Computed values

When ScZr₃ (space group #44) is calculated with DFT (r2SCAN), the mean Sc Bader volume is 14.2 Å³ and the mean Zr Bader volume is 26.8 Å³. We ran r²SCAN+U+rVV10 on Ti₃TeCl₇ (space group #156) and found that its mean Ti Bader volume is 10.0 Å³, its mean Te Bader volume is 39.9 Å³ and its mean Cl Bader volume is 29.9 Å³.